As measured, AlFe3 (Fm-3m) has a band gap of 0 eV (metallic, no gap). When AlFe3 (Immm) is calculated with HSE06 (remark: doubtful: it relaxed to a cell whose proportions differ from the given one's by over 8%), the calculated energy band gap is 0.0 eV. When the (001) surface of Ba2Sr6Ca (C2/m) (11.9 Å film) is calculated with HSEsol, the calculated energy band gap is 0.0 eV. We ran HISS+SOC on a (010)-oriented Sr2ZnPBi surface (P21/m) (6.7 Å film) and found that its calculated energy band gap is 1.2 eV. We ran PBEsol on Au3CuNi2Pt6Co4 (P1) and found that its calculated energy band gap is 0.0 eV.